First-principles data

We ran r2SCAN meta-GGA on Ba₆RhPt₂Ag (space group R3, #146) and found that its worst-axis ρ_0λ is 43.6 ×10⁻¹⁶ Ω m².
We ran r2SCAN meta-GGA on Mn₃Ni₇Ge₂ (space group I4/mmm, #139) and found that its worst-axis ρ_0λ is 23.4 ×10⁻¹⁶ Ω m² and its transport spin polarization is 89 %.
When CaNi₂Pd (space group R3̄m, #166) is calculated with r2SCAN meta-GGA, the worst-axis ρ_0λ is 21.9 ×10⁻¹⁶ Ω m² and the transport spin polarization is 26 %.
We ran r2SCAN meta-GGA on TaMnP (space group P6̄2m, #189) and found that its worst-axis ρ_0λ is 27.4 ×10⁻¹⁶ Ω m² and its transport spin polarization is 5 %.
We ran r2SCAN meta-GGA on PdPt₂Ga₂ (space group C2/m, #12) and found that its worst-axis ρ_0λ is 19.2 ×10⁻¹⁶ Ω m².
We ran r2SCAN meta-GGA on YPtAl5 (space group P4/mmm) and found that its worst-axis ρ_0λ is 27.9 ×10⁻¹⁶ Ω m².
When Hf2PdAl3 (space group P63/mmc) is calculated with r2SCAN meta-GGA, the worst-axis ρ_0λ is 21.6 ×10⁻¹⁶ Ω m² and the transport spin polarization is -24 %.
We ran r2SCAN meta-GGA on Zr₂FeSb (space group P2₁/m, #11) and found that its worst-axis ρ_0λ is 45.9 ×10⁻¹⁶ Ω m².
When MgZr4In (space group Cmmm) is calculated with r2SCAN meta-GGA, the worst-axis ρ_0λ is 32.7 ×10⁻¹⁶ Ω m².
We ran r2SCAN meta-GGA on CaNi₆Ga₆ (space group Immm, #71) and found that its worst-axis ρ_0λ is 26.5 ×10⁻¹⁶ Ω m².
When Y2NbIr3 (space group P63/mmc) is calculated with r2SCAN meta-GGA, the worst-axis ρ_0λ is 16.3 ×10⁻¹⁶ Ω m².
When GaHf₅S₈ (space group C2/m, #12) is calculated with r2SCAN meta-GGA, the worst-axis ρ_0λ is 80.2 ×10⁻¹⁶ Ω m².
We ran r2SCAN meta-GGA on Gd₂RhGa₄Ge₂ (space group I4/mmm, #139) and found that its worst-axis ρ_0λ is 53.6 ×10⁻¹⁶ Ω m².
When Sr2Rh4GeAs3 (space group P-4m2) is calculated with r2SCAN meta-GGA, the worst-axis ρ_0λ is 49.9 ×10⁻¹⁶ Ω m².
We ran r2SCAN meta-GGA on La2Ni3Si (space group P63/mmc) and found that its worst-axis ρ_0λ is 30.8 ×10⁻¹⁶ Ω m².
We ran r²SCAN+rVV10 on Au₂InTe₄ (space group I4₁/amd, #141) and found that its worst-axis ρ_0λ is 224 ×10⁻¹⁶ Ω m².